When the aqueous cleavage of the Si-Si bond of Si(SiH3)F2-SiH3 (a cluster model of silicon) by F⁻ (4 further explicit waters, etchant at 1 mol/L, associative path) is calculated with ωB97M-V/SMD//B3LYP-D4 (remark: this method missed its lab check), the gas-phase electronic energy component of the Gibbs free energy of activation at 25 °C is 126.7 kJ mol⁻¹, the continuum solvation contribution to the Gibbs energy of activation at 25 °C is -42.6 kJ mol⁻¹, the ZPE part of the Gibbs barrier (25 °C) is -23.2 kJ mol⁻¹, the thermal contribution to the activation enthalpy (excluding zero-point energy) at 25 °C is -1.7 kJ mol⁻¹ and the activation entropy term −TΔS‡ at 25 °C is 2.3 kJ mol⁻¹.
When aqueous HF₂⁻ scission of the corner Si-C bond of SiH-CH₂ in the Si₄(CH₂)₆ cage cluster (other corners H-terminated), modelling SiC (3 more waters included explicitly, 1 mol dm⁻³ etchant, proceeds directly with no adduct) is calculated with ωB97M-V/SMD//B3LYP-D4 (remark: this method missed its lab check), the gas-phase electronic energy component of the Gibbs free energy of activation at 25 °C is 58.7 kJ mol⁻¹, the continuum solvation contribution to the Gibbs energy of activation at 25 °C is 50.5 kJ mol⁻¹, the ZPE part of the Gibbs barrier (25 °C) is 0.6 kJ mol⁻¹, the thermal contribution to the activation enthalpy (excluding zero-point energy) at 25 °C is 3.7 kJ mol⁻¹ and the activation entropy term −TΔS‡ at 25 °C is 47.6 kJ mol⁻¹.
We ran ωB97M-V/SMD//B3LYP-D4 on the aqueous cleavage of the Si-C bond of Si(OH)F2-CH2SiH3 (a cluster model of SiC or SiCO) by OH⁻ with N(CH3)4⁺ (extra explicit H2O: 3, etchant: 1 mol/L, preassociated, mechanism: associative) (remark: this method missed its lab check) and found that its gas-phase electronic energy component of the Gibbs free energy of activation at 25 °C is 149.6 kJ mol⁻¹, its continuum solvation contribution to the Gibbs energy of activation at 25 °C is -9.0 kJ mol⁻¹, its ZPE part of the Gibbs barrier (25 °C) is -12.8 kJ mol⁻¹, its thermal contribution to the activation enthalpy (excluding zero-point energy) at 25 °C is 0.9 kJ mol⁻¹ and its activation entropy term −TΔS‡ at 25 °C is -1.9 kJ mol⁻¹.
When the aqueous Si(OSiH₃)₂(OCH₃)-OSiH₃ + H₃PO₄ reaction (Si–O cleavage, SiO₂ cluster model) (extra explicit waters: 3, etchant: 1 M, mechanism: associative) is calculated with ωB97M-V/SMD//B3LYP-D4 (remark: this method missed its lab check; a lower path may exist), the gas-phase electronic energy component of the Gibbs free energy of activation at 25 °C is -53.0 kJ mol⁻¹, the continuum solvation contribution to the Gibbs energy of activation at 25 °C is 59.2 kJ mol⁻¹, the ZPE part of the Gibbs barrier (25 °C) is 1.1 kJ mol⁻¹, the thermal contribution to the activation enthalpy (excluding zero-point energy) at 25 °C is -3.2 kJ mol⁻¹ and the activation entropy term −TΔS‡ at 25 °C is 67.7 kJ mol⁻¹.
When the aqueous cleavage of the Si-C bond of Si(OH)2F-CH2SiH3 (a cluster model of SiC or SiCO) by NH2O⁻ (3 further explicit waters, etchant at 1 mol/L, associative path) is calculated with ωB97M-V/SMD//B3LYP-D4 (remark: this method missed its lab check; B3LYP-D4 and ωB97M-V disagree, so the saddle may be misplaced), the gas-phase electronic energy component of the Gibbs free energy of activation at 25 °C is 149.5 kJ mol⁻¹, the continuum solvation contribution to the Gibbs energy of activation at 25 °C is -16.6 kJ mol⁻¹, the ZPE part of the Gibbs barrier (25 °C) is -5.4 kJ mol⁻¹, the thermal contribution to the activation enthalpy (excluding zero-point energy) at 25 °C is -4.4 kJ mol⁻¹ and the activation entropy term −TΔS‡ at 25 °C is 14.7 kJ mol⁻¹.
We ran ωB97M-V/SMD//B3LYP-D4 on the OH⁻-mediated scission of the Si–O bond of the SiGe cluster model Si(GeH₃)₃-OH in water (extra explicit waters: 3, etchant: 1 M, mechanism: associative) (remark: this method missed its lab check) and found that its gas-phase electronic energy component of the Gibbs free energy of activation at 25 °C is 22.9 kJ mol⁻¹, its continuum solvation contribution to the Gibbs energy of activation at 25 °C is 23.4 kJ mol⁻¹, its ZPE part of the Gibbs barrier (25 °C) is -1.2 kJ mol⁻¹, its thermal contribution to the activation enthalpy (excluding zero-point energy) at 25 °C is -4.7 kJ mol⁻¹ and its activation entropy term −TΔS‡ at 25 °C is 13.6 kJ mol⁻¹.
When In(OH)₂(H₂O)–PH₂ + H2O (aqueous In–P cleavage, InP cluster model) (hydrolyzed in pure water, 3 more waters included explicitly) is calculated with ωB97M-V/SMD//B3LYP-D4 (remark: this method missed its lab check; the metal has fewer neighbors than in many solids, so may react far more easily than its film; the metal may hold too few waters; ωB97M-V's barriers on metals are below measured ones), the gas-phase electronic energy component of the Gibbs free energy of activation at 25 °C is 144.3 kJ mol⁻¹, the continuum solvation contribution to the Gibbs energy of activation at 25 °C is -32.8 kJ mol⁻¹, the ZPE part of the Gibbs barrier (25 °C) is -15.3 kJ mol⁻¹, the thermal contribution to the activation enthalpy (excluding zero-point energy) at 25 °C is -2.0 kJ mol⁻¹ and the activation entropy term −TΔS‡ at 25 °C is 2.6 kJ mol⁻¹.
When the aqueous cleavage of the Si-N bond of Si(OH)3-N(CH3)SiH3 (a cluster model of SiCN) by OH⁻ (3 further explicit waters, etchant at 1 mol/L, associative path) is calculated with ωB97M-V/SMD//B3LYP-D4 (remark: this method missed its lab check; ωB97M-V's Si-N barriers are far below those from measured etch rates), the gas-phase electronic energy component of the Gibbs free energy of activation at 25 °C is 34.0 kJ mol⁻¹, the continuum solvation contribution to the Gibbs energy of activation at 25 °C is 20.3 kJ mol⁻¹, the ZPE part of the Gibbs barrier (25 °C) is -0.7 kJ mol⁻¹, the thermal contribution to the activation enthalpy (excluding zero-point energy) at 25 °C is -2.8 kJ mol⁻¹ and the activation entropy term −TΔS‡ at 25 °C is 7.7 kJ mol⁻¹.
When the aqueous cleavage of the Si-O bond of Si(CH3)(OH)2-OSiH3 (a cluster model of a low-k organosilicate) by H3PO4 (4 further explicit waters, etchant at 1 mol/L, associative path) is calculated with ωB97M-V/SMD//B3LYP-D4 (remark: this method missed its lab check), the gas-phase electronic energy component of the Gibbs free energy of activation at 25 °C is -32.4 kJ mol⁻¹, the continuum solvation contribution to the Gibbs energy of activation at 25 °C is 49.7 kJ mol⁻¹, the ZPE part of the Gibbs barrier (25 °C) is 3.2 kJ mol⁻¹, the thermal contribution to the activation enthalpy (excluding zero-point energy) at 25 °C is -5.2 kJ mol⁻¹ and the activation entropy term −TΔS‡ at 25 °C is 66.9 kJ mol⁻¹.
We ran ωB97M-V/SMD//B3LYP-D4 on the aqueous cleavage of the Si-Sb bond of SiH2(OH)-SbH2 (a cluster model of antimony-doped silicon) by water (helped by H3PO4) (3 more waters included explicitly, 1 mol dm⁻³ etchant, proceeds directly with no adduct) (remark: this method missed its lab check) and found that its gas-phase electronic energy component of the Gibbs free energy of activation at 25 °C is 1.4 kJ mol⁻¹, its continuum solvation contribution to the Gibbs energy of activation at 25 °C is 16.9 kJ mol⁻¹, its ZPE part of the Gibbs barrier (25 °C) is 3.0 kJ mol⁻¹, its thermal contribution to the activation enthalpy (excluding zero-point energy) at 25 °C is -2.5 kJ mol⁻¹ and its activation entropy term −TΔS‡ at 25 °C is 57.1 kJ mol⁻¹.
When the aqueous Ge(OH)₃-OGe(OH)₃ + H₃PO₄ reaction (Ge–O cleavage, GeO₂ cluster model) (1 M etchant, no further explicit water, associative path) is calculated with ωB97M-V/SMD//B3LYP-D4 (remark: this method missed its lab check), the gas-phase electronic energy component of the Gibbs free energy of activation at 25 °C is 38.2 kJ mol⁻¹, the continuum solvation contribution to the Gibbs energy of activation at 25 °C is 8.4 kJ mol⁻¹, the ZPE part of the Gibbs barrier (25 °C) is -11.9 kJ mol⁻¹, the thermal contribution to the activation enthalpy (excluding zero-point energy) at 25 °C is 1.0 kJ mol⁻¹ and the activation entropy term −TΔS‡ at 25 °C is -1.4 kJ mol⁻¹.
We ran ωB97M-V/SMD//B3LYP-D4 on the aqueous cleavage of the Si-O bond of Si(OH)3-OC(O)CH3 (a cluster model of deposited SiO2) by acid hydrolysis with H3O⁺ (extra explicit waters: 3, etchant: 1 M, mechanism: associative) (remark: this method missed its lab check; probably too high, as the hydronium must stay beside the bond) and found that its gas-phase electronic energy component of the Gibbs free energy of activation at 25 °C is -54.0 kJ mol⁻¹, its continuum solvation contribution to the Gibbs energy of activation at 25 °C is 35.2 kJ mol⁻¹, its ZPE part of the Gibbs barrier (25 °C) is 17.7 kJ mol⁻¹, its thermal contribution to the activation enthalpy (excluding zero-point energy) at 25 °C is -6.4 kJ mol⁻¹ and its activation entropy term −TΔS‡ at 25 °C is 67.3 kJ mol⁻¹.
We ran ωB97M-V/SMD//B3LYP-D4 on the aqueous Si(OH)₂F-OSi(OH)₃ + HF reaction (Si–O cleavage, SiO₂ cluster model) (extra explicit waters: 2, etchant: 1 M, mechanism: associative) (remark: this method missed its lab check) and found that its gas-phase electronic energy component of the Gibbs free energy of activation at 25 °C is -48.4 kJ mol⁻¹, its continuum solvation contribution to the Gibbs energy of activation at 25 °C is 21.6 kJ mol⁻¹, its ZPE part of the Gibbs barrier (25 °C) is 12.2 kJ mol⁻¹, its thermal contribution to the activation enthalpy (excluding zero-point energy) at 25 °C is -5.7 kJ mol⁻¹ and its activation entropy term −TΔS‡ at 25 °C is 62.4 kJ mol⁻¹.
We ran ωB97M-V/SMD//B3LYP-D4 on the aqueous oxidation of the Si-Si bond of SiH3-SiH3 (a cluster model of silicon) by H2O2 (2 further explicit waters, etchant at 1 mol/L, multistep oxidation) (remark: this method missed its lab check) and found that its gas-phase electronic energy component of the Gibbs free energy of activation at 25 °C is 128.1 kJ mol⁻¹, its continuum solvation contribution to the Gibbs energy of activation at 25 °C is -51.5 kJ mol⁻¹, its ZPE part of the Gibbs barrier (25 °C) is 0.6 kJ mol⁻¹, its thermal contribution to the activation enthalpy (excluding zero-point energy) at 25 °C is 2.0 kJ mol⁻¹ and its activation entropy term −TΔS‡ at 25 °C is 38.8 kJ mol⁻¹.
When the aqueous cleavage of the Si-Si bond of Si(OH)3-SiH(SiH3)2 (a cluster model of silicon) by OH⁻ (3 further explicit waters, etchant at 1 mol/L, associative path) is calculated with ωB97M-V/SMD//B3LYP-D4 (remark: this method missed its lab check), the gas-phase electronic energy component of the Gibbs free energy of activation at 25 °C is 46.2 kJ mol⁻¹, the continuum solvation contribution to the Gibbs energy of activation at 25 °C is 4.7 kJ mol⁻¹, the ZPE part of the Gibbs barrier (25 °C) is -2.1 kJ mol⁻¹, the thermal contribution to the activation enthalpy (excluding zero-point energy) at 25 °C is -1.6 kJ mol⁻¹ and the activation entropy term −TΔS‡ at 25 °C is 3.8 kJ mol⁻¹.
When the reaction in which ClO⁻ in water oxidizes the silicon–silicon bond of the Si model cluster SiHF₂-SiH₃ (3 more waters included explicitly, 1 mol dm⁻³ etchant, oxidation proceeds stepwise) is calculated with ωB97M-V/SMD//B3LYP-D4 (remark: this method missed its lab check; another path, with a much lower barrier, may be taken instead; a deeper minimum may come first, from which it would be higher; rough, as its top isn't a saddle; only the oxidant's O transfer was searched, and its Cl transfer may be much faster), the gas-phase electronic energy component of the Gibbs free energy of activation at 25 °C is -71.6 kJ mol⁻¹, the continuum solvation contribution to the Gibbs energy of activation at 25 °C is 37.8 kJ mol⁻¹, the ZPE part of the Gibbs barrier (25 °C) is 10.0 kJ mol⁻¹, the thermal contribution to the activation enthalpy (excluding zero-point energy) at 25 °C is -2.6 kJ mol⁻¹ and the activation entropy term −TΔS‡ at 25 °C is 59.2 kJ mol⁻¹.
We ran ωB97M-V/SMD//B3LYP-D4 on the aqueous cleavage of the Ge-O bond of Ge(OH)F2-OSiH3 (a cluster model of SiGe's oxide) by acid hydrolysis with H3O⁺ (3 further explicit waters, etchant at 1 mol/L, associative path) (remark: this method missed its lab check; probably too high, as the hydronium must stay beside the bond) and found that its gas-phase electronic energy component of the Gibbs free energy of activation at 25 °C is -13.5 kJ mol⁻¹, its continuum solvation contribution to the Gibbs energy of activation at 25 °C is -9.7 kJ mol⁻¹, its ZPE part of the Gibbs barrier (25 °C) is 14.0 kJ mol⁻¹, its thermal contribution to the activation enthalpy (excluding zero-point energy) at 25 °C is -6.0 kJ mol⁻¹ and its activation entropy term −TΔS‡ at 25 °C is 66.1 kJ mol⁻¹.
We ran ωB97M-V/SMD//B3LYP-D4 on the aqueous Hf(OH)₃-OHf(OH)₃ + H₃PO₄ reaction (Hf–O cleavage, HfO₂ cluster model) (1 extra explicit water, etchant concentration 1 mol dm⁻³, route on which the metal binds the new group first) (remark: this method missed its lab check; the metal has fewer neighbors than in many solids, so may react far more easily than its film; the metal may hold too few waters; ωB97M-V's barriers on metals are below measured ones; forms with a further bridge, which can be much lower, were left out) and found that its gas-phase electronic energy component of the Gibbs free energy of activation at 25 °C is 86.9 kJ mol⁻¹, its continuum solvation contribution to the Gibbs energy of activation at 25 °C is -36.5 kJ mol⁻¹, its ZPE part of the Gibbs barrier (25 °C) is 0.5 kJ mol⁻¹, its thermal contribution to the activation enthalpy (excluding zero-point energy) at 25 °C is -7.3 kJ mol⁻¹ and its activation entropy term −TΔS‡ at 25 °C is 16.1 kJ mol⁻¹.
When the wet-etch step in which aqueous F⁻ breaks the Si-Ge bond of the SiGe cluster model SiH₂(GeH₃)-GeH₃ (1 M etchant, no further explicit water, associative path) is calculated with ωB97M-V/SMD//B3LYP-D4 (remark: this method missed its lab check; rough, as its top isn't a saddle; with so few waters the barrier may be far off; ωB97M-V's barriers for Ge and SiGe are far above those from measured etch rates), the gas-phase electronic energy component of the Gibbs free energy of activation at 25 °C is 63.6 kJ mol⁻¹, the continuum solvation contribution to the Gibbs energy of activation at 25 °C is -32.7 kJ mol⁻¹, the ZPE part of the Gibbs barrier (25 °C) is -3.7 kJ mol⁻¹, the thermal contribution to the activation enthalpy (excluding zero-point energy) at 25 °C is 0.0 kJ mol⁻¹ and the activation entropy term −TΔS‡ at 25 °C is -2.7 kJ mol⁻¹.
We ran ωB97M-V/SMD//B3LYP-D4 on the wet-chemical oxidation of the Si-Ge bond in SiGe (SiH₃-GeH₃ cluster) by F⁻-containing aqueous H₂O₂ (3 additional explicit water molecules, 1 M preassociated etchant, stepwise oxidation) (remark: this method missed its lab check; ωB97M-V's barriers for Ge and SiGe are far above those from measured etch rates) and found that its gas-phase electronic energy component of the Gibbs free energy of activation at 25 °C is 8.5 kJ mol⁻¹, its continuum solvation contribution to the Gibbs energy of activation at 25 °C is 55.0 kJ mol⁻¹, its ZPE part of the Gibbs barrier (25 °C) is -6.4 kJ mol⁻¹, its thermal contribution to the activation enthalpy (excluding zero-point energy) at 25 °C is 1.4 kJ mol⁻¹ and its activation entropy term −TΔS‡ at 25 °C is 44.5 kJ mol⁻¹.
When the aqueous hydrolysis of the Si-O bond of the silicon cluster model SiH(SiH₃)₂-OH (microsolvated by 3 additional waters, in pure water, associative channel) is calculated with ωB97M-V/SMD//B3LYP-D4 (remark: this method missed its lab check), the gas-phase electronic energy component of the Gibbs free energy of activation at 25 °C is 36.9 kJ mol⁻¹, the continuum solvation contribution to the Gibbs energy of activation at 25 °C is 0.8 kJ mol⁻¹, the ZPE part of the Gibbs barrier (25 °C) is 10.3 kJ mol⁻¹, the thermal contribution to the activation enthalpy (excluding zero-point energy) at 25 °C is -4.1 kJ mol⁻¹ and the activation entropy term −TΔS‡ at 25 °C is 52.0 kJ mol⁻¹.
When Ge–O bond scission in Ge(OH)₃-OGe(OH)₃, a molecular model of GeO₂, via acidic hydrolysis with H₃O⁺ in water (extra explicit waters: 2, etchant: 1 M, mechanism: associative) is calculated with ωB97M-V/SMD//B3LYP-D4 (remark: this method missed its lab check; probably too high, as the hydronium must stay beside the bond), the gas-phase electronic energy component of the Gibbs free energy of activation at 25 °C is -111.5 kJ mol⁻¹, the continuum solvation contribution to the Gibbs energy of activation at 25 °C is 83.9 kJ mol⁻¹, the ZPE part of the Gibbs barrier (25 °C) is 13.4 kJ mol⁻¹, the thermal contribution to the activation enthalpy (excluding zero-point energy) at 25 °C is -2.0 kJ mol⁻¹ and the activation entropy term −TΔS‡ at 25 °C is 56.5 kJ mol⁻¹.
When the reaction of H₂F₃⁻(aq) with the low-k SiOCH model cluster Si(CH₃)₂(OH)-OSi(OH)₃ that cleaves the Si–O bond (extra explicit waters: 3, etchant: 1 M, mechanism: associative) is calculated with ωB97M-V/SMD//B3LYP-D4 (remark: this method missed its lab check), the gas-phase electronic energy component of the Gibbs free energy of activation at 25 °C is 81.8 kJ mol⁻¹, the continuum solvation contribution to the Gibbs energy of activation at 25 °C is -15.1 kJ mol⁻¹, the ZPE part of the Gibbs barrier (25 °C) is 0.8 kJ mol⁻¹, the thermal contribution to the activation enthalpy (excluding zero-point energy) at 25 °C is 1.7 kJ mol⁻¹ and the activation entropy term −TΔS‡ at 25 °C is -4.0 kJ mol⁻¹.
We ran ωB97M-V/SMD//B3LYP-D4 on the aqueous ZrF₃-OZr(OH)₃ + HF reaction (Zr–O cleavage, ZrO₂ cluster model) (extra explicit waters: 3, etchant: 1 M, path: new group binds to the metal first) (remark: this method missed its lab check; the metal has fewer neighbors than in many solids, so may react far more easily than its film; the metal may hold too few waters; ωB97M-V's barriers on metals are below measured ones; forms with a further bridge, which can be much lower, were left out) and found that its gas-phase electronic energy component of the Gibbs free energy of activation at 25 °C is 40.3 kJ mol⁻¹, its continuum solvation contribution to the Gibbs energy of activation at 25 °C is 31.5 kJ mol⁻¹, its ZPE part of the Gibbs barrier (25 °C) is -7.8 kJ mol⁻¹, its thermal contribution to the activation enthalpy (excluding zero-point energy) at 25 °C is -5.8 kJ mol⁻¹ and its activation entropy term −TΔS‡ at 25 °C is 9.3 kJ mol⁻¹.